DFT results

transition-state theory on rev-vdW-DF2//r²SCAN+rVV10 predicts that MoCl5 adsorbed on a full inhibitor layer of aniline (bound by aniline → C6H6N* + ½ H2; 1.9 per nm²), less one molecule per cell, on clean Ru(0001) (10 Pa gas pressure, 1.57 nm² cell) (remark: not checked against measurements; with estimated vibrations) has a log10 θ$_{eq}$ of the intact molecule at 400 °C, neglecting reactions of 0.0.
transition-state theory on ωB97M-V//r²SCAN+rVV10 predicts that H2O adsorbed on a full inhibitor layer of benzotriazole (bound by benzotriazole + OH* → C6H4N3* + H2O; 2.1 per nm²) on amorphous SiO2 with 4.1 OH per nm² (1.45 nm² cell, gas at 10 Pa) (remark: r2SCAN+rVV10 missed its lab check on layers' densities and losses; one patch of a glass that a learned potential made; the slab has a lower form) has a log10 θ$_{eq}$ of the intact molecule at 250 °C, neglecting reactions of -6.4.
transition-state theory on rev-vdW-DF2//r²SCAN+rVV10 predicts that H2 adsorbed on TiN(111), with a full layer of O in the places of the next N, and H on one O in three, carrying the product of O-H* + MoO2Cl2 → O-MoO2Cl* + HCl (10 Pa gas pressure, 0.93 nm² cell) (remark: not checked against measurements; includes a surface proton's move) has a log10 θ$_{eq}$ of the intact molecule at 250 °C, neglecting reactions of -11.3.
transition-state theory on ωB97M-V//r²SCAN+rVV10 gives (dimethylamino)trimethylsilane adsorbed on amorphous Al$_2$O$_3$ with 7.2 OH per 100 Å² of surface (10 Pa gas pressure, 1.11 nm² cell) (remark: not checked against measurements; one patch of a glass that a learned potential made; the slab has a lower form) a log10 θ$_{eq}$ of the intact molecule at 250 °C, neglecting reactions of -4.7.
transition-state theory on rev-vdW-DF2//r²SCAN+rVV10 predicts that dichlorobis(cyclopentadienyl)hafnium adsorbed on bare Cu(111) (0.88 nm² cell, gas at 10 Pa) (remark: this method missed its lab check on desorption) has a log10 θ$_{eq}$ of the intact molecule at 250 °C, neglecting reactions of -6.8.
transition-state theory on r²SCAN+rVV10 gives tetrakis(dimethylamido)hafnium adsorbed on a full inhibitor layer of trichloro(propyl)silane (bound by Si(nPr)Cl3 → SiC3H7* + 3 Cl*; 1.3 per nm²), less one molecule per cell, on clean W(110) (10 Pa gas pressure, 1.48 nm² cell) (remark: not checked against measurements; the inhibitors move aside, over an unknown barrier; with estimated vibrations) a log10 θ$_{eq}$ of the intact molecule at 250 °C, neglecting reactions of 0.0.
transition-state theory on ωB97M-V//r²SCAN+rVV10 gives H2O adsorbed on a full inhibitor layer of HCOOH (bound by HCOOH + NH2* → CHO2* + NH3; 4.3 per nm²) on amorphous Si3N4 with 4.3 NH2 and 4.3 NH per nm² (1.16 nm² cell, gas at 10 Pa) (remark: r2SCAN+rVV10 missed its lab check on layers' densities and losses; one patch of a glass that a learned potential made; the slab has a lower form) a log10 θ$_{eq}$ of the intact molecule at 250 °C, neglecting reactions of -6.7.
transition-state theory on optB88-vdW//r²SCAN+rVV10 gives (cyclopentadienyl)tris(dimethylamido)hafnium adsorbed on a full inhibitor layer of aniline (bound by aniline + OH* → C6H6N* + H2O; 4.2 per nm²), less one molecule per cell, on amorphous HfO$_2$ with 6.7 OH per 100 Å² of surface (10 Pa gas pressure, 1.19 nm² cell) (remark: not checked against measurements; one patch of a glass that a learned potential made; with estimated vibrations) a log10 θ$_{eq}$ of the intact molecule at 250 °C, neglecting reactions of -5.8.
transition-state theory on r²SCAN+rVV10 predicts that Mo(C6H6)2 adsorbed on a full inhibitor layer of aniline (bound by aniline → C6H6N* + ½ H2; 2.6 per nm²), less one molecule per cell, on clean Mo(110) (10 Pa gas pressure, 1.54 nm² cell) (remark: not checked against measurements; a structure isn't fully relaxed; with estimated vibrations) has a log10 θ$_{eq}$ of the intact molecule at 250 °C, neglecting reactions of 0.0.